Computed values

Task: estimate the LDA result for w-GaN with 4.17% P on the anion sublattice (stress-free conditions, Ga<sub>48</sub>P<sub>2</sub>N<sub>46</sub> computational cell, concerted polarization reversal of the whole cell via the layered hexagonal geometry) (remark: the same calculation in r2SCAN+rVV10 missed its lab check; real films switch at far lower fields).
Answer: ideal coercive field from the steepest point of the switching energy profile, forward 39.9 MV/cm and intrinsic E<sub>c</sub> from the steepest slope of the path (backward) 39.8 MV/cm

Task: estimate the r2SCAN result for an O atom (bonded to 2 Ga and 1 Zn; 3.08 Å from the defect) at an O vacancy holding one H (charge -1; as H on metal; the missing O was bonded to 1 Ga and 2 Zn; nearest metals Ga at 1.7 Å, Zn at 2.0 Å, Zn at 2.3 Å, Zn at 2.8 Å and Ga at 3.6 Å) in Ga-Zn-O in the amorphous phase (Ga:Zn at. ratio 1:1) (remark: not checked against measurements; a learned potential made the glass; it may ionize in a larger cell; metals trap two of the electrons; without the cell's charged background, about 0.2 eV higher per unit of positive charge; with the core hole its sign may differ).
Answer: initial-state oxygen 1s core-electron binding energy minus its mean value in the film without defects -0.59 eV and defect-induced initial-state shift in the O 1s binding energy of the same atom -0.02 eV

Q: What does r²SCAN+rVV10 on rescaled PBEsol geometries give for the (132) surface of Pt (Fm-3m, cubic) (unreconstructed (111) vicinal) (remark: not checked against measurements)?
A: The E<sub>vac</sub> − E<sub>F</sub> is 5.5 eV.
In experiments on Pt (Fm-3m), the work function is 5.64 eV (polycrystal, photoelectric effect).

Q: What does r²SCAN ΔSCF on r²SCAN+rVV10 geometries give for a surface Hf atom (bonded to 6 O, and to O of the adsorbate; 2.0 Å below the adsorbate-free surface's top heavy atom) beside reacted COS (turned into CHO2S (with OH from the slab, on Hf)) on hydroxyl-covered monoclinic HfO<sub>2</sub>(-111) with OH densities of 2.3 nm⁻² (terminal) and 2.3 nm⁻² (bridging) (at a coverage of 0.76/nm²) (remark: its lab check passed, but had no case like this; its calibration, in a metal, may not carry over; other products may be lower; less sure for a transition metal in a compound)?
A: The Hf 4f7/2 core ionization energy (relative to the vacuum level of the surface with no adsorbate, calibrated using one experimental peak) is 21.51 eV.

Q: What does r²SCAN-D4/SMD//B3LYP-D4 give for the cleavage of the Ge–O bond by H<sub>3</sub>PO<sub>4</sub> in water for the Ge(OH)<sub>3</sub>-OGe(OH)<sub>3</sub> cluster model of GeO<sub>2</sub> (extra explicit waters: 6, etchant: 1 M, mechanism: associative) (remark: this method missed its lab check; in ωB97M-V/SMD it lies below a neighboring minimum, so is no barrier from that side)?
A: The ΔG(separated reactants → TS2) at 25 °C (H transfer) is 12.8 kJ mol⁻¹.

Q: What does r²SCAN+rVV10 give for α-quartz SiO<sub>2</sub>(0001) with a geminal silanol density of 9.7 nm⁻², after 6.3 nm⁻² of surface OH was swapped for Cl (in-plane supercell area: 1.44 nm2) (remark: a rebuilt layer, which a real surface needn't reach)?
A: The highest occupied state of the slab's upper half relative to the vacuum level is -8.41 eV and the E<sub>LUMO</sub> − E<sub>vac</sub> for the upper half of the slab is -1.55 eV.

Task: estimate the PBEsol result for the band of the bend of CH bonded to two C (the 5th highest in wavenumber of 7 such; 2 modes per cell) at the reacting site after the step Si-H* + CoCp2 → Si-C5H5* + CoH(C5H5) on H/Si(100)-(2×1) at 1 ML coverage (one H on each dimerized Si) (slab model with a cell area of 1.2 nm²) (remark: not checked against measurements; the product may have lower forms).
Answer: IR intensity per cell with the field normal to the surface 7.0 km/mol

Q: What does RPBE on rescaled r²SCAN geometries give for an unsupported 0.71-nm-thick nanosheet with (001) faces, made of Si<sub>2</sub>Ti (Cmcm, orthorhombic) (4-layer slab at 300 K, current in the [100] direction) (remark: not checked against measurements)?
A: The ballistic electrical conductance per unit transverse length is 4.64 G₀/nm, the ballistic electrical conductance divided by cross-section area is 0.499 ×10¹⁵ S/m², the per-area ballistic conductance ratio (G/A)/(G/A)_bulk is 1.40 and the relative conductivity σ/σ<sub>bulk</sub> (constant-τ approximation, same τ for both) is 1.17.

Task: estimate the r²SCAN+rVV10 result for Ru(EtCp)2 adsorbed on bare β-Si3N4(0001) (0.67 intact molecules per nm²) (remark: partly dissociated, with a bond stretched by over 18%; the surface is metastable, as it has a lower form).
Answer: deformation energy of the surface 1.98 eV, distortion energy of the adsorbate, E<sub>dist</sub>,ads 6.76 eV, interaction energy of adsorbate and substrate frozen in their adsorbed geometries -12.31 eV and nonlocal dispersion contribution to the adsorption energy -0.87 eV

Task: estimate the r²SCAN + transition-state theory with r²SCAN vibrations result for atomic silicon adsorbed on the Si-terminated (101) surface of WSi<sub>2</sub> in the C11b structure (lowest-energy termination, no surface reconstruction) (remark: this method missed its lab check on pure metals' adatoms; this ideal face wouldn't be stable in equilibrium).
Answer: log10 of the single-defect diffusivity transverse to [010] in cm² s⁻¹ at 300 °C -7.1

Task: estimate the r2SCAN result for a Zn atom (bonded to 4 O; 2.77 Å from the defect) at interstitial H (charge +1; as a hydroxyl; nearest metals Zn at 2.2 Å, Zn at 2.4 Å, Ga at 2.4 Å, In at 2.7 Å and Zn at 2.8 Å) in amorphous In-Ga-Zn oxide (In:Ga:Zn = 1:3:6) (remark: such values missed their lab check; a learned potential made the glass).
Answer: ⁶⁷Zn NMR quadrupolar coupling parameter C_Q -15.2 MHz and asymmetry η<sub>Q</sub> of the quadrupole coupling tensor 0.80

Q: What does PBE0-D3(BJ)/SMD//B3LYP-D4 give for the Si-O bond-breaking step in wet etching of SiO<sub>2</sub> (modeled by the Si(OSiH<sub>3</sub>)(OH)<sub>2</sub>-OSiH<sub>3</sub> cluster) by liquid water (A-type (associative) path, +1 explicit H2O, neat water) (remark: this method missed its lab check)?
A: The free energy of the pre-reaction complex with respect to the isolated reactants at 25 °C is 9.2 kJ mol⁻¹, the ΔG(separated reactants → TS1) for Si-O formation with 2 H transfers at 25 °C is 108.9 kJ mol⁻¹, the Gibbs energy of the addition intermediate at 25 °C measured from the isolated reactants is 80.4 kJ mol⁻¹, the free energy of the second transition state (Si–O bond breaking) relative to the isolated reactants at 25 °C is 81.4 kJ mol⁻¹ and the free energy of the product complex with respect to the isolated reactants at 25 °C is 23.8 kJ mol⁻¹.

Task: estimate the r2SCAN result for a substitutional Si dopant complexed with a substitutional B dopant in α-Ge (at the measured lattice, charge -1, C3v symmetry, local vibrational mode: the 3rd highest of 4, 2-fold degenerate).
Answer: mode kinetic energy fraction on the defect Si 0.78, maximum kinetic energy distribution (KED) fraction among the 3 germanium atoms 2.45 Å from the defect's silicon 0.06, 2nd highest kinetic energy distribution (KED) fraction among the 3 germanium atoms 2.45 Å from the defect's silicon 0.06 and fraction of the mode's kinetic energy on a Ge atom 2.45 Å from the defect's Si atom (3rd largest fraction among 3 such atoms) 0.06

Task: estimate the LAK on r²SCAN geometries result for an O atom (neighbours Ga at 1.86 Å (which has 4 O), Ga at 1.92 Å (5 O), In at 2.12 Å (5 O); 3.59 Å from the defect) at an O vacancy (charge 0; the missing O was bonded to 1 In and 2 Ga; nearest metals Ga at 1.5 Å, In at 1.8 Å, Ga at 2.3 Å, Ga at 3.2 Å and Ga at 3.4 Å) in In-Ga-O in the amorphous phase (In:Ga at. ratio 1:5) (remark: such values missed their lab check; a learned potential made the glass; the sign means little, as η is near 1).
Answer: oxygen-17 quadrupolar coupling C_Q -2.74 MHz and asymmetry η<sub>Q</sub> of the quadrupole coupling tensor 0.91

Task: estimate the HSE06-D3(BJ)//r²SCAN+rVV10 result for the etch reaction 1/2 La2O3(s) + 3 HCl(g) + NH3(g) → LaCl3(NH3)(g) + 1.5 H2O(g) of bulk crystalline La<sub>2</sub>O<sub>3</sub> (P-3m1) (remark: only r2SCAN+rVV10 has a lab check's verdict; the last uptake includes an O atom's return to its site).
Answer: energy of the overall reaction per atom removed -0.66 eV

Q: What does r2SCAN give for Sc on Zr's site next to interstitial H in monoclinic ZrO2 (P21/c) (in its lowest form at each charge) (remark: the pair may not be bound; not checked against measurements)?
A: The relaxation volume (charge state -2, electron reservoir at the VBM) is 5.9 Å3, the trace of the relaxation volume tensor for q = -2, E<sub>F</sub> at the CBM is 5.7 Å3, the strain derivative of the defect formation energy, dE_f/dε, for biaxial tension in the (001) plane, q = -2, E<sub>F</sub> at the VBM is -112 meV/% and the ∂E<sub>form</sub>/∂ε for [100] uniaxial loading with free lateral relaxation, tensile strain positive, charge -2, Fermi energy at the VBM is -131 meV/%.